Calculated properties

r²SCAN predicts that an O atom (bonded to 2 In and 2 Ga; 3.03 Å from the defect) at interstitial H (charge +1; as a hydroxyl; nearest metals Ga at 2.4 Å, Ga at 2.7 Å, Ga at 2.7 Å, Ga at 3.4 Å and In at 3.5 Å) in non-crystalline In–Ga–Zn oxide with [In]:[Ga]:[Zn] = 2:3:1 (remark: such values missed their lab check; a learned potential made the glass) has a ¹⁷O quadrupolar coupling constant C_Q of -3.80 MHz and a quadrupolar asymmetry parameter ηQ of 0.84.